| Formula | Space group | Method | Volume per atom [Å3/atom] |
|---|---|---|---|
| Sc3RhZn2 | P4/mmm | r2SCAN+D3(BJ) | 17.5 |
| Pb4GeS3Se2 | I4mm | DFT-PBEsol | 25.7 |
| BaAu2PbTe4 | I222 | DFT (r2SCAN) | 35.9 |
| CaBeF4 | I4_1/a | DFT-PBEsol | 10.8 |